Computed values

HSE06 hybrid DFT gives GaMnV (I4mm, no. 107) (+1.5% uniaxial strain along [001]) a density of states within about 0.2 eV of the Fermi level of 0.550 states/eV per atom, a mean Fermi velocity of 4.259 10⁵ m/s, an energy relative to the unstrained cell of 1.653 meV/atom and a uniaxial stress, positive in tension of 2.530 GPa.